DFT results

* hydroxylated (0001) surface of hexagonal La2O3 with 10.0 OH groups per nm², tetrakis(dimethylamido)hafnium adsorbed on a full inhibitor layer of butanethiol (bound by BuSH + OH* → C4H9S* + H2O; 5.8 per nm²), less one molecule per cell,, 10 Pa gas pressure, 1.20 nm² cell: transition-state theory on optB88-vdW//r2SCAN+rVV10 (remark: not checked against measurements; the slab has a lower form; the surface has many forms, and lower ones may exist; with estimated vibrations) log10 of the equilibrium fractional coverage by the intact molecule, ignoring reactions (250 °C) -6.4
* amorphous HfO2 with 6.7×10¹⁴ OH/cm², reaction O-H* + InMe3 → O-InMe2* + CH4 (InMe3 = trimethylindium) at a full inhibitor layer of (dimethylamino)trimethylsilane (bound by SiMe3(NMe2) + H* → SiC3H9* + C2H7N; 2.5 per nm²), supercell area of 1.19 nm²: ωB97M-V//r2SCAN+rVV10 (remark: not checked against measurements; one patch of a glass that a learned potential made) transition-state energy (relative to the separated reactants) -0.17 eV, activation barrier (from the adsorbed state) 0.73 eV, shift of the transition-state energy by the inhibitor (inhibited less uninhibited surface, each at its best site) 0.42 eV, reaction energy (from the separated reactants to the adsorbed products) -1.07 eV, reaction energy (from the separated reactants to the separated products) -1.83 eV